Calculated properties

Crystal; Space group; Case; Method; Result
ZnSnGe2O6; No. 146; R3 ordered phase, 100% dissimilar pairs; PBEsol; DOS within ~0.4 eV of EF 0.133 states/eV per atom
SnGa5Sr5; No. 187; -; r2SCAN; atomic volume 27.6 Å³ per atom